DFT results

orthorhombic CsFeO₂ in #29, transition: Néel by r2SCAN+U fit to orders, Monte Carlo → Néel point from a spin-model fit to magnetic orders 830 K
CdI2-type MgI2 in P-3m1 by derived from diffusion Monte Carlo on cohesion (with LDA's fixed nodes, against r2SCAN+rVV10) → reduction in cohesive energy by diffusion Monte Carlo 0.10 eV per atom
tetragonal TlIO₄ in #88 by hybrid DFT (HSE06) → mean atomic volume 19.6 A^3/atom
TlAcF6 in P21/m by DFT (PBEsol) → magnetic moment per atom 0.00 μ_B/atom
hexagonal SrAlBO₄ in #173 by hybrid DFT (HSE06) → computed smallest direct gap 6.17 eV
Ca3Zn7Si5 in I4mm by DFT (r2SCAN) → mass per unit volume 4.45 g/cm^3, E_hull (compound itself excluded from the hull) 37 meV per atom, cohesive energy 2.98 eV per atom, DOS at E_F 0.17 per eV per atom
Sr8Fe2O7N2 in C2/m by r2SCAN+rVV10 → maximum on-site magnetic moment 2.75 Bohr magnetons, magnetization 0.00 T, energy change from FM to the most stable non-FM ordering -217 meV per magnetic atom
monoclinic LiCdI₃ in #6 by r2SCAN+rVV10 → ΔE_f -0.94 eV per atom
tetragonal Cs₂Ba(O₂)₂ in #122 by DFT (r2SCAN) → magnetic moment per atom 0.00 μ_B/atom
MnAuSb in F-43m by DFT (r2SCAN) → energy difference ΔE = E(AFM) − E(FM) with both states in the same structure -41.2 meV per magnetic atom, change in E_AFM − E_FM per 1% volume expansion 2.11 meV per magnetic atom, local moment size ratio m_FM/m_AFM 1.04, volume change on going from antiparallel to parallel spin order 0.59 %
monoclinic GeAs₂O₄F₂ in #15 by DFT (PBE) → computed smallest direct gap 4.52 eV
orthorhombic LiNi₂ScO₄ in #65 by DFT (r2SCAN) → mean atomic volume 9.4 A^3/atom